DFT results

reduced-density amorphous InGaZnO<sub>4</sub> (ρ = 4.75 g cm⁻³), O atom (bonded to 2 In and 1 Ga; 3.22 Å from the defect) at interstitial H (charge +1; as a hydroxyl; nearest metals Ga at 2.5 Å, Ga at 2.5 Å, Zn at 2.6 Å, In at 2.9 Å and In at 3.2 Å)
functional: LAK on r²SCAN geometries
remark: such values missed their lab check; a learned potential made the glass; the structure isn't a minimum in HSE06
nuclear quadrupole coupling constant C_Q of ¹⁷O: 4.73 MHz